DFT results

crystal  case  method  remark  integral adsorption energy per adsorbate at 13.8 nm⁻² (negative if bound) [eV]
adsorbed AlCl on the (100) surface of rhodium  simulation cell of 1.16 nm² in the surface plane  rev-vdW-DF2  not checked against measurements; a forced packing, past saturation  -2.66